Computed values

Q: What does scalar-relativistic r2SCAN give for an isolated neutral Co–I atom pair (lowest electronic state found, head-on collision, vs. center-of-mass energy) (remark: not checked against measurements)?
A: The distance of closest approach r_0 at E = 300 eV is 0.866 Å, the distance of closest approach r_0 at E = 1000 eV is 0.624 Å and the distance of closest approach r_0 at E = 3000 eV is 0.4494 Å.

Task: estimate the scalar-relativistic LDA result for an isolated pair of neutral Si and Mo atoms (lowest electronic state found, head-on collision, by centre-of-mass energy) (remark: not checked against measurements).
Answer: distance of closest approach r_0 at E = 1000 eV 0.519 Å and distance of closest approach r_0 at E = 3000 eV 0.3482 Å